## clean amorphous InGaZnO4, surface Ga atom (bonded to 3 O, and to C of the adsorbate; 1.8 Å below the adsorbate-free surface's top heavy atom) beside intact adsorbed CO, adsorbed at a surface density of 0.86 × 10¹⁴ per cm²
r2SCAN ΔSCF on r2SCAN+rVV10 geometries results
remark: its lab check passed, but had no case like this; one small patch, and a learned potential made the glass; its calibration, in a metal, may not carry over; a bond of the surface opens
Ga 2p3/2 core-level binding energy (CLBE, from the surface's pre-adsorption vacuum level, aligned to one measured peak): 1122.87 eV